DFT results

Task: estimate the HISS result for the complex formed by an interstitial hydrogen atom and phosphorus replacing silicon in 4H-SiC (space group P6_3mc) (at the h site of Si, total magnetic moment 1 μ_B for q = +1 and 0 μ_B for q = 0, metastable configuration for q = 0) (remark: one charge is never the lowest (negative U); such values missed their lab check).
Answer: Franck–Condon relaxation energy in charge state +1 after a vertical transition from charge state 0 0.60 eV, Huang–Rhys factor for lattice relaxation after the charge-state change 0 → +1, evaluated in charge state +1 11, ħω_eff, charge state q = +1, along the +1/0 configuration coordinate 51 meV, Franck–Condon relaxation energy in charge state 0 after a vertical transition from charge state +1 0.58 eV, Huang–Rhys factor for lattice relaxation after the charge-state change +1 → 0, evaluated in charge state 0 8.4 and ħω_eff, charge state q = 0, along the +1/0 configuration coordinate 63 meV

Task: estimate the HSE06 result for the complex formed by a nitrogen vacancy defect and a silicon-on-nitrogen antisite in beta-Si3N4 (space group P6_3/m) (first N site 3-coordinate by Si, mean 1.73 Å, second N site 3-coordinate by Si, mean 1.74 Å, spin-only moments 1 μB (charge +1) and 0 μB (charge 0), charge 0 in a higher-lying local minimum) (remark: such values missed their lab check).
Answer: Franck–Condon relaxation energy in charge state +1 after a vertical transition from charge state 0 0.90 eV, Huang–Rhys factor for lattice relaxation after the charge-state change 0 → +1, evaluated in charge state +1 16, ħω_eff, charge state q = +1, along the +1/0 configuration coordinate 50 meV, Franck–Condon relaxation energy in charge state 0 after a vertical transition from charge state +1 0.94 eV, Huang–Rhys factor for lattice relaxation after the charge-state change +1 → 0, evaluated in charge state 0 15 and ħω_eff, charge state q = 0, along the +1/0 configuration coordinate 54 meV

Task: estimate the DD-r2SCAN result for Ga on Si's site next to interstitial C in diamond cubic Si (space group Fd-3m) (net spin 1 μB at charge 0 and 0 μB at charge -1, in a metastable form at charge 0) (remark: such values missed their lab check).
Answer: Franck–Condon relaxation energy in charge state 0 after a vertical transition from charge state -1 0.10 eV, Huang–Rhys factor for lattice relaxation after the charge-state change -1 → 0, evaluated in charge state 0 3.5, ħω_eff, charge state q = 0, along the 0/-1 configuration coordinate 29 meV, Franck–Condon relaxation energy in charge state -1 after a vertical transition from charge state 0 0.10 eV, Huang–Rhys factor for lattice relaxation after the charge-state change 0 → -1, evaluated in charge state -1 3.6 and ħω_eff, charge state q = -1, along the 0/-1 configuration coordinate 29 meV

Q: What does DD-r2SCAN give for the complex formed by an interstitial hydrogen atom and strontium replacing hafnium in monoclinic HfO2 (space group P2_1/c) (overall spin moment 1 μB when the defect charge is +2, 0 μB when it is +1, metastable arrangement when it is +1) (remark: from an extrapolated curve; such values missed their lab check)?
A: The Franck–Condon relaxation energy in charge state +2 after a vertical transition from charge state +1 is 1.28 eV and the Huang–Rhys factor for lattice relaxation after the charge-state change +1 → +2, evaluated in charge state +2 is 42.

Q: What does HSE06 give for an interstitial iron atom in alpha-quartz SiO2 (overall spin moment 3 μB when the defect charge is +1, 4 μB when it is 0, metastable arrangement when it is 0) (remark: such values missed their lab check)?
A: The Franck–Condon relaxation energy in charge state +1 after a vertical transition from charge state 0 is 2.78 eV, the Huang–Rhys factor for lattice relaxation after the charge-state change 0 → +1, evaluated in charge state +1 is 71, the ħω_eff, charge state q = +1, along the +1/0 configuration coordinate is 36 meV, the ħω_eff, charge state q = 0, along the +1/0 configuration coordinate is 30 meV and the emission FWHM at 0 K for hole capture in charge state 0 is 0.69 eV.

Q: What does r²SCAN give for the complex formed by a gallium vacancy defect and scandium replacing gallium in wurtzite GaN (space group P6_3mc) (total magnetization (μB): 2 for q = +1, 3 for q = 0) (remark: may be a broken-symmetry spin state; the spin is unsure; the pair isn't bound at some charges; one charge would lose its carrier to a band; such values missed their lab check)?
A: The Franck–Condon relaxation energy in charge state +1 after a vertical transition from charge state 0 is 0.31 eV, the Huang–Rhys factor for lattice relaxation after the charge-state change 0 → +1, evaluated in charge state +1 is 6.9, the ħω_eff, charge state q = +1, along the +1/0 configuration coordinate is 31 meV, the Franck–Condon relaxation energy in charge state 0 after a vertical transition from charge state +1 is 0.31 eV, the Huang–Rhys factor for lattice relaxation after the charge-state change +1 → 0, evaluated in charge state 0 is 7.0 and the ħω_eff, charge state q = 0, along the +1/0 configuration coordinate is 30 meV.